Formula; System; Method; Remark; Minimum bond distance r_min(Zn–O) [Å]; d_max(Zn–O) [Å]
am-InGaZnO4 with a surface OH concentration of 6.9 per nm²; "surface Zn atom (bonded to 4 O; 1.9 Å below the adsorbate-free surface's top heavy atom) beside reacted SiCl4 (split into Cl3Si (on O) and Cl (on Ga)), at a coverage of 0.86/nm²"; r²SCAN+rVV10; "one small patch, and a learned potential made the glass; the surface is metastable, as it has a lower form; other products may be lower"; 1.90; 2.23